Calculated properties

Si(100)-(2×1), with one H on each dimer atom, etch step (*Si)2(*SiH)SiH + Br2(g) → (*Si)2SiHBr + *SiHBr (Br2 breaking the Si-Si dimer bond), 1.18 nm² cell by rev-vdW-DF2//r²SCAN+rVV10 (remark: not checked against measurements) -> adsorption energy before reaction (negative if bound) -0.39 eV, reaction energy (from the separated reactants to the product) -2.44 eV
α-cristobalite SiO2(101) surface with a single-silanol density of 4.9 nm⁻², reaction O-MoCl4* + H2S → O-MoCl3(SH)* + HCl (co-reactant's ligand exchange; following O-H* + MoCl5 → O-MoCl4* + HCl; the grafted Mo is bonded to one O of the surface), 1.63 nm² surface cell by rev-vdW-DF2//r²SCAN+rVV10 (remark: not checked against measurements) -> adsorption energy before reaction (negative if bound) -0.70 eV, reaction energy (from the separated reactants to the separated products) 0.10 eV, reaction energy (from the separated reactants to the separated products, at the best site found) -0.12 eV, reaction energy (from the separated reactants to the adsorbed products, before desorption) -0.37 eV, desorption energy of the gaseous product 0.47 eV